Calculated properties

Crystal; Symmetry; Case; Functional; Remark; Result
ordered Mg0.75Cd0.25Te; P-43m, cubic; nickel substitutional on cadmium (Ni_{Cd}), atomically ordered alloy, each species in equilibrium with its pure elemental phase; rev-vdW-DF2 with HSE06 band edges; not checked against measurements; "defect formation energy with EF halfway between the VBM and CBM 1.79 eV; lowest-formation-energy charge state at midgap 0.00 e"
zircon-type HfSiO4; -; potassium substitutional on hafnium (K_{Hf}), Δμi = 0 for all elements, relative to the elemental phases; DFT-HSE06; "a hybrid suits this metal reservoir poorly; not checked against measurements"; "defect formation energy with EF halfway between the VBM and CBM 9.36 eV; lowest-formation-energy charge state at midgap -3 e; defect formation energy at the valence band maximum (q = -1) 17.32 eV; defect formation energy at the valence band maximum (q = -2) 18.64 eV; defect formation energy at the valence band maximum (q = -3) 20.22 eV"